Calculated properties

r2SCAN run on Mn1 O8 Ta1 V2 (010) in Cmmm, terminated by 2 O, with MnTaV₂O₄ beneath finished: workfunction = 5.44 eV
HSE06 run on Al4 O8 Si1 in C2/m, oxygen-site chlorine, Wyckoff position 4i (0.36, 0, 0.54) finished: E(+/0) - E_VBM = 5.25 eV, E_CBM - E(+/0) = 1.38 eV, E(0/-) - E_VBM = 5.67 eV, E_CBM - E(0/-) = 0.96 eV
r2SCAN run on GaTaF6 in Fm-3m, (100) surface, ending in F over GaTaF4, from the bulk band edges finished: ionization potential = 7.83 eV
r2SCAN+rVV10 run on hexagonal GeSb4Te7 in P-3m1 finished: N(EF) including spin-orbit coupling = 0.005 per eV per atom